| formula | case | theory | remark | indium-115 quadrupolar coupling C_Q [MHz] |
|---|---|---|---|---|
| a-InGaZnO4 (cooling rate 270 K/ps) | In atom (bonded to 6 O; 3.90 Å from the defect) at interstitial H (charge -1; as H on metal; nearest metals Ga at 1.7 Å, Zn at 1.8 Å, Zn at 2.6 Å, In at 3.0 Å and Ga at 3.1 Å) | HSE06 on r²SCAN geometries | such values missed their lab check, which had only other elements; a learned potential made the glass; usually not the lowest form at this charge | 201 |